First-principles data

Task: estimate the PBE+rVV10L result for ordered NbSe₀.₅Te₁.₅ [P3m1].
Answer: DOS within ~0.2 eV of EF 1.056 states/eV per atom